DFT results

scalar-relativistic r2SCAN predicts that a neutral Zr atom interacting with a neutral Pb atom in vacuum (minimum-energy electronic state among those found) has a highest occupied orbital eigenvalue εH at 2.4 Å of -3.74 eV and a highest occupied orbital eigenvalue εH at 2.6 Å of -4.00 eV.